Calculated properties

## Al2Pt (Fm-3m, cubic), CaF2-type, uniaxial tensile stress along [111] superimposed on a fixed hydrostatic pressure of 8 GPa, other stresses relaxed, stress and strain measured from the pressurized state
DFT-r2SCAN results
d(Pt–Al) of the most stretched bond at tensile strain ε = 0%: 2.512 Å
d(Pt–Al) of the most stretched bond at tensile strain ε = 1%: 2.523 Å
d(Pt–Al) of the most stretched bond at tensile strain ε = 2.5%: 2.540 Å
d(Pt–Al) of the most stretched bond at tensile strain ε = 5%: 2.571 Å
d(Pt–Al) of the most stretched bond at tensile strain ε = 7.5%: 2.604 Å